r2SCAN+rVV10 run on amorphous Hf64La36 oxide (remark: a learned potential made the glass) finished: density (d) = 8.170 g/cm^3, Young's modulus of elasticity = 118 GPa, mean cationic coordination number ⟨CN⟩ = 6.58, mean bond length ⟨d⟩ = 2.257 Å, formation energy per atom = -3.77 eV per atom
r2SCAN+rVV10 run on Si–As–Se glass (13 at.% Si, 31 at.% As and 56 at.% Se) (remark: a learned potential made the glass) finished: density (d) = 3.955 g/cm^3, Young's modulus of elasticity = 13.1 GPa, average coordination number = 2.57, mean bond length ⟨d⟩ = 2.380 Å, formation energy per atom = -0.175 eV per atom